Computed values

## ordered In$_{0.8}$Ga$_{0.2}$As(11-20) slab (space group R3m), t$_{film}$ = 4.2 Å
r²SCAN results
IP: 5.35 eV